Simulation summary

cubic InAs (No. 216), Cr_In, charge state +1, 2 unpaired electrons, free-carrier scattering neglected, defect concentration 1 × 10²⁰ cm⁻³ | HSE06 (partly with r²SCAN force constants) + T-matrix and Boltzmann transport (remark: the same calculation in r2SCAN missed its lab check on dopants that give free carriers; the defect's scattering is probably a little low; leaves out scattering by the defect's spin or reorientation) | mean defect scattering rate of 0.5 THz phonons: 0.12 ns⁻¹ | mean defect scattering rate of 1 THz phonons: 3.4 ns⁻¹ | mean defect scattering rate of 1.5 THz phonons: 26 ns⁻¹ | mean defect scattering rate of 2 THz phonons: 66 ns⁻¹
monoclinic HfO2 (P21/c), Ni on Hf's site, charge -2, 2 unpaired electrons, no free-carrier scattering, 1e20 defects/cm³ | r²SCAN + T-matrix and Boltzmann transport (remark: this method missed its lab check on dopants that give free carriers; the defect's scattering is probably a little low; leaves out scattering by the defect's spin or reorientation; the host's anharmonic force constants fit less well than usual) | mean defect scattering rate of 1.5 THz phonons: 4.1 ns⁻¹ | mean defect scattering rate of 2 THz phonons: 14 ns⁻¹ | mean defect scattering rate of 3 THz phonons: 58 ns⁻¹ | mean defect scattering rate of 4 THz phonons: 68 ns⁻¹ | mean defect scattering rate of 6 THz phonons: 61 ns⁻¹ | mean defect scattering rate of 8 THz phonons: 81 ns⁻¹
rhombohedral ZnInGaO4 (No. 160), Ti_Zn, modeled as ordered, q = +2 defects at 1E20/cm³, no phonon scattering by electrons or holes | HSE06 (partly with r²SCAN force constants) + T-matrix and Boltzmann transport (remark: the same calculation in r2SCAN missed its lab check on dopants that give free carriers; the defect's scattering is probably a little low; the real, disordered material conducts heat much less well) | mean defect scattering rate of 0.5 THz phonons: 0.013 ns⁻¹ | mean defect scattering rate of 1 THz phonons: 0.31 ns⁻¹
3C-SiC (No. 216), Cu_C, 1×10^20 uncharged defects per cm³, each with 3 unpaired electrons | r²SCAN + T-matrix and Boltzmann transport (remark: this method missed its lab check; leaves out scattering by the defect's spin or reorientation) | mean defect scattering rate of 2 THz phonons: 0.60 ns⁻¹ | mean defect scattering rate of 3 THz phonons: 7.4 ns⁻¹ | mean defect scattering rate of 4 THz phonons: 370 ns⁻¹ | mean defect scattering rate of 6 THz phonons: 63 ns⁻¹ | mean defect scattering rate of 8 THz phonons: 100 ns⁻¹ | mean defect scattering rate of 12 THz phonons: 110 ns⁻¹
B1 MgO, As_i, [defect] = 1×10²⁰ cm⁻³, q = -1, ignoring scattering from mobile carriers | PBEsol (partly with r²SCAN force constants) + T-matrix and Boltzmann transport (remark: the same calculation in r2SCAN missed its lab check on dopants that give free carriers; the defect's scattering is probably a little low) | mean defect scattering rate of 2 THz phonons: 32 ns⁻¹ | mean defect scattering rate of 3 THz phonons: 450 ns⁻¹ | mean defect scattering rate of 4 THz phonons: 740 ns⁻¹ | mean defect scattering rate of 6 THz phonons: 320 ns⁻¹ | mean defect scattering rate of 8 THz phonons: 250 ns⁻¹ | mean defect scattering rate of 12 THz phonons: 350 ns⁻¹
w-InN, W_In, [defect] = 1×10²⁰ cm⁻³, q = +3, ignoring scattering from mobile carriers | r²SCAN + T-matrix and Boltzmann transport (remark: this method missed its lab check on dopants that give free carriers; the defect's scattering is probably a little low) | mean defect scattering rate of 0.5 THz phonons: 0.027 ns⁻¹ | mean defect scattering rate of 1 THz phonons: 0.48 ns⁻¹ | mean defect scattering rate of 1.5 THz phonons: 2.9 ns⁻¹ | mean defect scattering rate of 2 THz phonons: 11 ns⁻¹ | mean defect scattering rate of 3 THz phonons: 59 ns⁻¹ | mean defect scattering rate of 4 THz phonons: 65 ns⁻¹
cubic ZnSe, N_Se, [defect] = 1×10²⁰ cm⁻³, q = -1, ignoring scattering from mobile carriers | PBEsol (partly with r²SCAN force constants) + T-matrix and Boltzmann transport (remark: the same calculation in r2SCAN missed its lab check on dopants that give free carriers; the defect's scattering is probably a little low) | mean defect scattering rate of 0.5 THz phonons: 0.040 ns⁻¹ | mean defect scattering rate of 1 THz phonons: 0.95 ns⁻¹ | mean defect scattering rate of 1.5 THz phonons: 8.1 ns⁻¹ | mean defect scattering rate of 2 THz phonons: 45 ns⁻¹ | mean defect scattering rate of 3 THz phonons: 140 ns⁻¹
wurtzite ZnO (No. 186), Mo_Zn, charge state +2, 2 unpaired electrons, free-carrier scattering neglected, defect concentration 1 × 10²⁰ cm⁻³ | r²SCAN + T-matrix and Boltzmann transport (remark: this method missed its lab check on dopants that give free carriers; the defect's scattering is probably a little low; leaves out scattering by the defect's spin or reorientation; rough, as an atom is too loosely held to be harmonic; its structure depends on the supercell's size) | mean defect scattering rate of 1.5 THz phonons: 88 ns⁻¹ | mean defect scattering rate of 2 THz phonons: 27 ns⁻¹ | mean defect scattering rate of 3 THz phonons: 61 ns⁻¹ | mean defect scattering rate of 4 THz phonons: 60 ns⁻¹
zinc-blende BP, Ni_i, q = +1, S = 1/2, n_def = 1 × 10²⁰ cm⁻³, no scattering by free electrons or holes | r²SCAN + T-matrix and Boltzmann transport (remark: this method missed its lab check on dopants that give free carriers; leaves out scattering by the defect's spin or reorientation; sensitive to a small gap between the defect's levels) | mean defect scattering rate of 1.5 THz phonons: 0.37 ns⁻¹ | mean defect scattering rate of 2 THz phonons: 1.7 ns⁻¹ | mean defect scattering rate of 3 THz phonons: 280 ns⁻¹ | mean defect scattering rate of 4 THz phonons: 220 ns⁻¹ | mean defect scattering rate of 6 THz phonons: 85 ns⁻¹ | mean defect scattering rate of 8 THz phonons: 65 ns⁻¹
zinc-blende InP (F-43m), Cr on In's site, neutral, 3 unpaired electrons, 1e20 defects/cm³ | HSE06 (partly with r²SCAN force constants) + T-matrix and Boltzmann transport (remark: the same calculation in r2SCAN missed its lab check; leaves out scattering by the defect's spin or reorientation; rough, as its electronic state depends on the k-points; rough, as an atom is too loosely held to be harmonic) | mean defect scattering rate of 0.5 THz phonons: 53 ns⁻¹ | mean defect scattering rate of 1 THz phonons: 220 ns⁻¹ | mean defect scattering rate of 1.5 THz phonons: 56 ns⁻¹ | mean defect scattering rate of 2 THz phonons: 43 ns⁻¹ | mean defect scattering rate of 3 THz phonons: 75 ns⁻¹
corundum (Al2O3), Mn_i, charge state +3, 2 unpaired electrons, free-carrier scattering neglected, defect concentration 1 × 10²⁰ cm⁻³ | PBEsol (partly with r²SCAN force constants) + T-matrix and Boltzmann transport (remark: the same calculation in r2SCAN missed its lab check on dopants that give free carriers; the defect's scattering is probably a little low; leaves out scattering by the defect's spin or reorientation) | mean defect scattering rate of 2 THz phonons: 2.8 ns⁻¹ | mean defect scattering rate of 3 THz phonons: 15 ns⁻¹ | mean defect scattering rate of 4 THz phonons: 50 ns⁻¹ | mean defect scattering rate of 6 THz phonons: 300 ns⁻¹ | mean defect scattering rate of 8 THz phonons: 220 ns⁻¹ | mean defect scattering rate of 12 THz phonons: 250 ns⁻¹
monoclinic Ga2O3, Be_Ga, Ga tetrahedral site, q = +1, defect density 1e20 cm⁻³, without phonon–carrier scattering | r²SCAN + T-matrix and Boltzmann transport (remark: this method missed its lab check on dopants that give free carriers; the defect's scattering is probably a little low; the longest shear waves are probably too slow) | mean defect scattering rate of 1 THz phonons: 1.3 ns⁻¹
cubic BAs, Ti_i, charge state +1, 3 unpaired electrons, free-carrier scattering neglected, defect concentration 1 × 10²⁰ cm⁻³ | r²SCAN + T-matrix and Boltzmann transport (remark: this method missed its lab check on dopants that give free carriers; leaves out scattering by the defect's spin or reorientation) | mean defect scattering rate of 1.5 THz phonons: 0.34 ns⁻¹ | mean defect scattering rate of 2 THz phonons: 1.2 ns⁻¹ | mean defect scattering rate of 3 THz phonons: 7.5 ns⁻¹ | mean defect scattering rate of 4 THz phonons: 50 ns⁻¹ | mean defect scattering rate of 6 THz phonons: 130 ns⁻¹ | mean defect scattering rate of 8 THz phonons: 99 ns⁻¹
wurtzite GaN (P63mc), interstitial Fe, charge +2, 4 unpaired electrons, no free-carrier scattering, 1e20 defects/cm³ | PBEsol (partly with r²SCAN force constants) + T-matrix and Boltzmann transport (remark: the same calculation in r2SCAN missed its lab check on dopants that give free carriers; the defect's scattering is probably a little low; leaves out scattering by the defect's spin or reorientation) | mean defect scattering rate of 1 THz phonons: 0.17 ns⁻¹ | mean defect scattering rate of 1.5 THz phonons: 1.1 ns⁻¹ | mean defect scattering rate of 2 THz phonons: 4.7 ns⁻¹ | mean defect scattering rate of 3 THz phonons: 95 ns⁻¹ | mean defect scattering rate of 4 THz phonons: 150 ns⁻¹ | mean defect scattering rate of 6 THz phonons: 110 ns⁻¹
cubic BN (No. 216), W_i, neutral charge state, defect density 1×10²⁰ cm⁻³ | PBEsol (partly with r²SCAN force constants) + T-matrix and Boltzmann transport (remark: the same calculation in r2SCAN missed its lab check; from a small supercell, whose images affect the defect strongly) | mean defect scattering rate of 3 THz phonons: 16 ns⁻¹ | mean defect scattering rate of 4 THz phonons: 160 ns⁻¹ | mean defect scattering rate of 6 THz phonons: 640 ns⁻¹ | mean defect scattering rate of 8 THz phonons: 340 ns⁻¹ | mean defect scattering rate of 12 THz phonons: 370 ns⁻¹ | mean defect scattering rate of 16 THz phonons: 280 ns⁻¹
wurtzite AlN, Au_i, [defect] = 1×10²⁰ cm⁻³, q = +1, ignoring scattering from mobile carriers | r²SCAN + T-matrix and Boltzmann transport (remark: this method missed its lab check on dopants that give free carriers; the defect's scattering is probably a little low; rough, as an atom is too loosely held to be harmonic) | mean defect scattering rate of 2 THz phonons: 21 ns⁻¹ | mean defect scattering rate of 3 THz phonons: 130 ns⁻¹ | mean defect scattering rate of 4 THz phonons: 190 ns⁻¹ | mean defect scattering rate of 6 THz phonons: 130 ns⁻¹ | mean defect scattering rate of 8 THz phonons: 160 ns⁻¹ | mean defect scattering rate of 12 THz phonons: 210 ns⁻¹
rutile GeO2 (No. 136), W_Ge, [defect] = 1×10²⁰ cm⁻³, q = +2, ignoring scattering from mobile carriers | r²SCAN + T-matrix and Boltzmann transport (remark: this method missed its lab check on dopants that give free carriers; the defect's scattering is probably a little low) | mean defect scattering rate of 1.5 THz phonons: 120 ns⁻¹ | mean defect scattering rate of 2 THz phonons: 6.8 ns⁻¹ | mean defect scattering rate of 3 THz phonons: 32 ns⁻¹ | mean defect scattering rate of 4 THz phonons: 150 ns⁻¹ | mean defect scattering rate of 6 THz phonons: 93 ns⁻¹ | mean defect scattering rate of 8 THz phonons: 86 ns⁻¹
monoclinic ZrO2 (P21/c), Si on Zr's site, neutral, Si relaxed off the site, 1e20 defects/cm³ | PBEsol (partly with r²SCAN force constants) + T-matrix and Boltzmann transport (remark: the same calculation in r2SCAN missed its lab check; the host's anharmonic force constants fit less well than usual) | mean defect scattering rate of 1.5 THz phonons: 6.2 ns⁻¹ | mean defect scattering rate of 2 THz phonons: 26 ns⁻¹ | mean defect scattering rate of 3 THz phonons: 130 ns⁻¹ | mean defect scattering rate of 4 THz phonons: 140 ns⁻¹ | mean defect scattering rate of 6 THz phonons: 170 ns⁻¹ | mean defect scattering rate of 8 THz phonons: 190 ns⁻¹